formula, space group, functional, result
Cs2Pd2UTe4, C2/m, r²SCAN+rVV10, formation energy -0.92 eV/atom
Y5GaS4, I4/m, r2SCAN, formation energy -2.00 eV/atom
BaV2O6, C2/m, r2SCAN, E above hull 83 meV per atom; cohesive energy 5.92 eV/atom; density ρ 4.51 g/cm³
Sr3La2CoFe4O15, No. 166, r²SCAN+U, m(Co) 1.86 μ_B